DFT results

H-terminated Si(111) (one H per surface Si atom), etch step (*Si)SiHF2 + H2O(g) → *SiH + SiHF2(OH)(g) (H2O breaking the last Si-Si back bond), cell area 1.15 nm²; HSE06-D3(BJ)//r2SCAN+rVV10 (remark: its k-points omit Γ, so the gap may be too wide); calculated E_gap (thin slab, incl. surface states, before reaction) 1.85 eV; vacuum-aligned HOMO level of the starting slab -5.56 eV; vacuum-referenced lowest unoccupied eigenvalue of the slab prior to the step -3.71 eV; calculated thin-slab band gap including surface states at the transition state 1.85 eV; calculated post-step slab gap (thin slab, incl. surface states, free of gaseous products) 1.85 eV; highest occupied eigenvalue of the reacted slab, referenced to the vacuum level, with no gas-phase products present -5.29 eV